{"compound": "hafnium(IV) sulfide", "system": "Sb-for-S substitution (Sb_S) in a sheet, x_Sb = 4.17%", "method": "HSE06", "remark": "doubtful: the k-mesh, or the interpolation on it, may be too coarse", "electron affinity (EA) [eV]": 5.43}
{"compound": "Sn3Si4Ge7", "space_group": "Cm, #8", "method": "PBE", "remark": "doubtful: it includes the strain energy of another functional's geometry", "formation enthalpy [eV per atom]": 0.07}
{"compound": "InCu3O2", "space_group": "R-3m", "system": "(0001) surface, 9.7 Å film", "method": "PBEsol+D3(BJ)", "work function [eV]": 4.57}
{"compound": "Zn4MgS5(11-20) surface", "space_group": "R3m, #160", "system": "3.9-Å-thick slab", "method": "HSEsol", "theoretical bandgap [eV]": 4.15}